First-principles data

rVV10 predicts that CSe2 (P42/mnm, #136) (at 2 GPa) (remark: without LO-TO splitting) has a top zone-centre optical mode of 1229 cm-1.